DFT (r2SCAN) run on calcium beryllium oxide CaBeO2 (space group P3121, No. 152) finished: average Bader charge of Ca = 1.56 e, average Bader charge of Be = 1.75 e, average Bader charge of O = -1.66 e
r2SCAN+rVV10 run on thallium cerium yttrium sulfide Tl4CeY3S8 (space group R-3m, No. 166) finished: average Bader charge of Tl = 0.61 e, average Bader charge of Ce = 1.86 e, average Bader charge of Y = 2.02 e, average Bader charge of S = -1.30 e
DFT (r2SCAN) run on intermetallic AgIn6Sn3 (space group P21/m, No. 11) finished: average Bader charge of Ag = -0.44 e, average Bader charge of In = 0.16 e, average Bader charge of Sn = -0.17 e
r2SCAN+rVV10 run on strontium platinum phosphide Sr3PtP2 (space group Pnma, No. 62) finished: average Bader charge of Sr = 1.36 e, average Bader charge of Pt = -1.05 e, average Bader charge of P = -1.52 e
r2SCAN+rVV10 run on Ba4SbAsCl2 (space group P2/m, No. 10) finished: average Bader charge of Ba = 1.37 e, average Bader charge of Sb = -1.81 e, average Bader charge of As = -1.87 e, average Bader charge of Cl = -0.89 e
DFT (r2SCAN) run on intermetallic Hf2MnPd (space group Fm-3m, No. 225) finished: average Bader charge of Hf = 1.37 e, average Bader charge of Mn = -1.07 e, average Bader charge of Pd = -1.68 e
DFT (r2SCAN) run on BiFeIO6 (space group P-31c, No. 163) finished: average Bader charge of Bi = 2.09 e, average Bader charge of Fe = 1.80 e, average Bader charge of I = 3.11 e, average Bader charge of O = -1.17 e
DFT (r2SCAN) run on Sc6CoAg2 (space group Amm2) finished: average Bader charge of Sc = 1.22 e, average Bader charge of Co = -2.95 e, average Bader charge of Ag = -2.17 e
DFT (r2SCAN) run on intermetallic RuRh3Pt4 (space group C2/m, No. 12) finished: average Bader charge of Ru = 0.33 e, average Bader charge of Rh = 0.11 e, average Bader charge of Pt = -0.16 e
DFT (r2SCAN) run on NiCuGaAl (space group F-43m) finished: average Bader charge of Ni = -1.13 e, average Bader charge of Cu = -0.69 e, average Bader charge of Ga = 0.09 e, average Bader charge of Al = 1.73 e
DFT (r2SCAN) run on Sr2Pt4Ga3Bi (space group P-4m2) finished: average Bader charge of Sr = 1.45 e, average Bader charge of Pt = -1.17 e, average Bader charge of Ga = 0.49 e, average Bader charge of Bi = 0.31 e
r2SCAN+rVV10 run on USbS4 (space group C2/m) finished: average Bader charge of U = 2.15 e, average Bader charge of Sb = 1.33 e, average Bader charge of S = -0.87 e